| Crystal | Space group | Case | experimental value | Method | Computed band gap [eV] |
|---|---|---|---|---|---|
| zinc-blende SiGe | - | - | Si0.5Ge0.5 (alloy, amorphous): optical gap = 1.45 eV (film, hydrogenated a-Si,Ge:H, about 50 at.% Ge, glow discharge, Tauc plot) | GFN1-xTB (tight binding) | 0.34 |
| MnAs | Pnma | cell parameters taken from MnP | unstrained MnAs (P63/mmc): band gap = 0 eV (metallic, no gap) | PBEsol | 0.00 |